At the r2SCAN+rVV10 level, a wurtzite ZnO(0001) film sandwiched between two Pd(111) electrodes under short-circuit boundary conditions (8 cation planes thick, fcc Pd strained to fit the film, abrupt single-domain model, at the interface that the polarization points away from) (remark: not checked against measurements) shows a surface density of contacts between the film's O and the electrode's Pd of 11.1 per nm², a d<sub>min</sub>(O_film–Pd_electrode) of 2.17 Å, a mean contact distance d(O_film–Pd_electrode) of 2.18 Å, a surface density of contacts between the film's Zn and the electrode's Pd of 22.2 per nm², a d<sub>min</sub>(Zn_film–Pd_electrode) of 2.69 Å and a mean contact distance d(Zn_film–Pd_electrode) of 3.05 Å.

At the r2SCAN+rVV10 level, a shorted capacitor of polar (Pca21) Hf0.5Zr0.5O2 (111) between Pd(111) electrodes (6 cation planes thick, ordered alloy, fcc Pd strained to fit the film, abrupt single-domain model, polarization counted from cubic fluorite, at the interface that the polarization points toward) (remark: not checked against measurements) shows a surface density of contacts between the film's O and the electrode's Pd of 6.6 per nm², a d<sub>min</sub>(O_film–Pd_electrode) of 2.06 Å, a mean contact distance d(O_film–Pd_electrode) of 2.11 Å, a surface density of contacts between the film's Zr and the electrode's Pd of 17.7 per nm², a d<sub>min</sub>(Zr_film–Pd_electrode) of 2.84 Å and a mean contact distance d(Zr_film–Pd_electrode) of 3.36 Å.

At the r2SCAN+rVV10 level, a tetragonal P4mm BaTiO<sub>3</sub>(001) ferroelectric capacitor with Pd(001) electrodes under short-circuit boundary conditions (17 cation planes thick, ending in BaO, fcc Pd strained to fit the film, abrupt single-domain model, at the interface that the polarization points away from) (remark: not checked against measurements) shows a surface density of contacts between the film's O and the electrode's Pd of 6.4 per nm², a d<sub>min</sub>(O_film–Pd_electrode) of 2.12 Å, a mean contact distance d(O_film–Pd_electrode) of 2.12 Å, a surface density of contacts between the film's Ba and the electrode's Pd of 31.8 per nm², a d<sub>min</sub>(Ba_film–Pd_electrode) of 2.83 Å and a mean contact distance d(Ba_film–Pd_electrode) of 3.51 Å.

According to r2SCAN+rVV10, a tetragonal P4mm PbTiO<sub>3</sub>(001) ferroelectric capacitor with Pd(001) electrodes under short-circuit boundary conditions (16 cation planes thick, ending in TiO2 below and PbO above, fcc Pd strained to fit the film, abrupt single-domain model, polarized toward the top interface, at the interface that the polarization points away from) (remark: not checked against measurements) has a surface density of contacts between the film's O and the electrode's Pd of 13.3 per nm², a d<sub>min</sub>(O_film–Pd_electrode) of 2.06 Å, a mean contact distance d(O_film–Pd_electrode) of 2.07 Å, a surface density of contacts between the film's Ti and the electrode's Pd of 26.6 per nm², a d<sub>min</sub>(Ti_film–Pd_electrode) of 3.06 Å and a mean contact distance d(Ti_film–Pd_electrode) of 3.07 Å.

At the r2SCAN+rVV10 level, a tetragonal P4mm KNbO<sub>3</sub>(001) ferroelectric capacitor with Pd(001) electrodes under short-circuit boundary conditions (16 cation planes thick, ending in NbO2 below and KO above, fcc Pd strained to fit the film, abrupt single-domain model, polarized toward the top interface, at the interface that the polarization points away from) (remark: not checked against measurements) shows a surface density of contacts between the film's O and the electrode's Pd of 12.7 per nm², a d<sub>min</sub>(O_film–Pd_electrode) of 2.19 Å, a mean contact distance d(O_film–Pd_electrode) of 2.19 Å, a surface density of contacts between the film's Nb and the electrode's Pd of 25.4 per nm², a d<sub>min</sub>(Nb_film–Pd_electrode) of 3.03 Å and a mean contact distance d(Nb_film–Pd_electrode) of 3.03 Å.